First-principles data

When the (100) tetragonal GaSnBi surface (space group I4mm) (t_film = 12.0 Å) is calculated with WC, the density of states within about 0.2 eV of the Fermi level is 0.483 states/eV per atom.
We ran r²SCAN+rVV10 on tetragonal Ti4Fe5Ga (space group P4/mmm) and found that its density of states within about 0.2 eV of the Fermi level is 0.298 states/eV per atom.
We ran HSE06 on the (110) surface of CoNi2B (space group Cmcm) (7.8 Å film) and found that its density of states within about 0.2 eV of the Fermi level is 0.268 states/eV per atom, its spin polarisation near the Fermi level is -15.83 % and its largest spin moment on one atom is 2.132 μB.
We ran optB88-vdW on monoclinic RuIr2Co (space group Cm) and found that its density of states within about 0.2 eV of the Fermi level is 1.256 states/eV per atom, its mean Fermi velocity is 3.339 10⁵ m/s, its spin polarisation near the Fermi level is 10.58 % and its largest spin moment on one atom is 0.989 μB.
We ran GAM on a (110) film of Ti2TaIr (about 9 Å thick, with Co for the outermost Ir) and found that its density of states within about 0.2 eV of the Fermi level is 0.965 states/eV per atom.
When tetragonal ZrVSb (space group I4/mmm) is calculated with BLYP, the density of states within about 0.2 eV of the Fermi level is 0.640 states/eV per atom.
We ran HSE12s on Mg4Zr5 (space group I4/mmm) and found that its density of states within about 0.2 eV of the Fermi level is 0.912 states/eV per atom.
We ran optB88-vdW on the (100) tetragonal SrRh2Sn2 surface (space group P4/nmm) (t_film = 4.5 Å) and found that its density of states within about 0.2 eV of the Fermi level is 0.556 states/eV per atom.
When the (001) tetragonal MnSi2 surface (space group I4/mmm) (t_film = 14.6 Å) is calculated with PBEsol, the density of states within about 0.2 eV of the Fermi level is 0.535 states/eV per atom, the spin polarisation near the Fermi level is 24.76 %, the largest spin moment on one atom is 0.913 μB, the magnetocrystalline anisotropy (positive for an easy axis) is 0.007 meV/atom, the magnetocrystalline anisotropy per area of the film (positive for an easy axis) is 0.143 mJ/m² and the orbital moment of the most magnetic element is -0.001 μB.
When the (100) orthorhombic Nb3N surface (space group Pnma) (t_film = 8.2 Å) is calculated with r2SCAN, the density of states within about 0.2 eV of the Fermi level is 0.564 states/eV per atom.
We ran optB86b-vdW+SOC on tetragonal Pu2Rh2In (space group P4/mbm) and found that its density of states within about 0.2 eV of the Fermi level is 2.422 states/eV per atom, its largest spin moment on one atom is 4.370 μB and its largest orbital moment on one atom, in size is 2.511 μB.
When the (010) η-AuSn4 surface (space group Ccce) (t_film = 5.9 Å) is calculated with HSE06 (remark: doubtful), the density of states within about 0.2 eV of the Fermi level is 0.423 states/eV per atom.
We ran r2SCAN on the (100) monoclinic Rh3Pt7 surface (space group C2/m) (t_film = 20.6 Å) and found that its density of states within about 0.2 eV of the Fermi level is 1.771 states/eV per atom.
We ran vdW-DF-cx on the (001) monoclinic Ni6AuZn5 surface (space group P2/m) (t_film = 18.7 Å) and found that its density of states within about 0.2 eV of the Fermi level is 0.437 states/eV per atom.
We ran r²SCAN-L on the (010) monoclinic LaCoAl surface (space group C2/m) (t_film = 8.9 Å) and found that its density of states within about 0.2 eV of the Fermi level is 0.832 states/eV per atom.
We ran PBEsol on tetragonal Ti2Ge (space group P4/nmm) and found that its density of states within about 0.2 eV of the Fermi level is 0.873 states/eV per atom.